Interstitial hydrogen at the 90° Shockley partial with an arsenic core in aluminium arsenide [F-43m] (Burgers vector 1/6⟨112⟩, line along ⟨110⟩, glide plane (111), core structure: glide set, with the double-period reconstruction, one defect per 16.1 Å of line) was studied in dielectric-dependent r²SCAN hybrid on r²SCAN geometries (remark: the same calculation in r2SCAN missed its lab check in Si; includes the potential of a charged line, which depends on the cell), where its binding energy to the dislocation in charge state -1 (positive = attractive) equals 1.38 eV.
N on Ge's site at the 30° Shockley partial in Ge [Fd-3m] (Burgers vector 1/6⟨112⟩, line along ⟨110⟩, glide plane (111), core structure: glide set, with its core atoms paired along the line, one defect per 16.1 Å of line) was studied in dielectric-dependent r²SCAN hybrid on r²SCAN geometries (remark: the same calculation in r2SCAN missed its lab check in Si; the core shifts or is rebuilt, so it depends on the defects' spacing; an electronic state is unsure), where its binding energy to the dislocation in charge state -1 (positive = attractive) equals 1.20 eV.
Within dielectric-dependent r²SCAN hybrid on r²SCAN geometries, Si-site Ru impurity at the 90-degree Shockley partial dislocation in elemental silicon [Fd-3m] (Burgers vector 1/6⟨112⟩, line along ⟨110⟩, glide plane (111), core structure: glide set, with the single-period reconstruction, one defect per 15.4 Å of line) (remark: the same calculation in r2SCAN missed its lab check) is found to have a binding energy to the dislocation in charge state 0 (positive = attractive) of 0.65 eV.
Within HSE06 on r²SCAN geometries, Cu_i at the P core of the perfect 60° dislocation in indium monophosphide [F-43m] (Burgers vector 1/2⟨110⟩, line along ⟨110⟩, glide plane (111), core structure: glide set, with a 5/7 ring and a single period, one defect per 16.7 Å of line) (remark: the same calculation in r2SCAN missed its lab check in Si; includes the potential of a charged line, which depends on the cell) is found to have a defect–dislocation interaction energy, attraction counted as positive, Fermi energy 0.81 eV above the valence band edge of 1.40 eV and a defect–dislocation interaction energy, attraction counted as positive, Fermi energy 1.2 eV above the valence band edge of 1.40 eV.
Within r²SCAN, Na interstitial at the C-core 90° basal Shockley partial dislocation in carborundum [P63mc] (4H polytype, Burgers vector 1/3⟨1-100⟩, line along ⟨11-20⟩, glide plane (0001), core structure: glide set, with the single-period reconstruction, one defect per 12.3 Å of line) (remark: this method missed its lab check in Si; the clean core has a lower form, which was corrected for) is found to have a binding energy to the dislocation in charge state +1 (positive = attractive) of 2.13 eV.
A N vacancy at the perfect screw dislocation in the basal plane of aluminium nitride [P63mc] (Burgers vector 1/3⟨11-20⟩, line along ⟨11-20⟩, core structure: shuffle set, in the middle of a six-membered ring, one defect per 12.4 Å of line) was studied in dielectric-dependent r²SCAN hybrid on r²SCAN geometries (remark: the same calculation in r2SCAN missed its lab check in Si), where its binding energy to the dislocation in charge state +1 (positive = attractive) equals 1.34 eV.
Within r²SCAN, Be_Ga at the Sb core of the 90° Shockley partial dislocation in gallium(III) antimonide [F-43m] (Burgers vector 1/6⟨112⟩, line along ⟨110⟩, glide plane (111), core structure: glide set, with the double-period reconstruction, one defect per 17.3 Å of line) (remark: this method missed its lab check in Si; includes the potential of a charged line, which depends on the cell) is found to have a binding energy to the dislocation in charge state -1 (positive = attractive) of 0.31 eV.
Within HSE06 on r²SCAN geometries, Zn on Ga's site at the threading edge (a-type) dislocation in GaN [P63mc] (Burgers vector 1/3⟨11-20⟩, line along [0001], glide plane (1-100), core structure: 5/7 ring, one defect per 10.4 Å of line) (remark: the same calculation in r2SCAN missed its lab check in Si) is found to have a binding energy to the dislocation, positive if they attract, Fermi level 51% of the way up the gap, charge +1 at the core and -1 in the bulk of 1.35 eV, a binding energy to the dislocation in charge state +1 (positive = attractive) of 4.38 eV and a binding energy to the dislocation in charge state -1 (positive = attractive) of 0.56 eV.
Within HSE06 on r²SCAN geometries, Cu on the Ga sublattice at the As-terminated core of the Frank partial dislocation of vacancy character in gallium monoarsenide [F-43m] (b = 1/3⟨111⟩, ξ = ⟨110⟩, SF plane (111), best core geometry from the search, supercell length 16.0 Å per defect along the line) (remark: the same calculation in r2SCAN missed its lab check in Si) is found to have a defect–dislocation binding energy at midgap EF, q = 0 at the core and q = -2 in the bulk, positive for attraction of 1.09 eV, a binding energy to the dislocation in charge state 0 (positive = attractive) of 1.85 eV and a binding energy to the dislocation in charge state -2 (positive = attractive) of 0.72 eV.
Within HSE06 on r²SCAN geometries, interstitial sodium at the 30° Shockley partial with an tellurium core in zinc telluride [F-43m] (b = (1/6)⟨112⟩, line along ⟨110⟩, gliding on (111), most stable core structure found, 17.3 Å of dislocation line per defect) (remark: the same calculation in r2SCAN missed its lab check in Si; includes the potential of a charged line, which depends on the cell) is found to have a defect–dislocation interaction energy, attraction counted as positive, Fermi energy 0.5 eV above the valence band edge of 1.33 eV and a defect–dislocation interaction energy, attraction counted as positive, Fermi energy 2.08 eV above the valence band edge of 0.96 eV.
Be_Al at the Sb core of the 30° Shockley partial dislocation in aluminium antimonide [F-43m] (Burgers vector 1/6⟨112⟩, line along ⟨110⟩, glide plane (111), core structure: glide set, with its core atoms paired along the line, one defect per 17.5 Å of line) was studied in HSE06 on r²SCAN geometries (remark: the same calculation in r2SCAN missed its lab check in Si; includes the potential of a charged line, which depends on the cell), where its binding energy to the dislocation in charge state -1 (positive = attractive) equals 0.26 eV.
Within HSE06 on r²SCAN geometries, Mg on Ga's site at the Ga core of the 30° Shockley partial in GaP [F-43m] (Burgers vector 1/6⟨112⟩, line along ⟨110⟩, glide plane (111), core structure: glide set, with its core atoms paired along the line, one defect per 15.4 Å of line) (remark: the same calculation in r2SCAN missed its lab check in Si; includes the potential of a charged line, which depends on the cell) is found to have a binding energy to the dislocation in charge state -1 (positive = attractive) of 0.23 eV.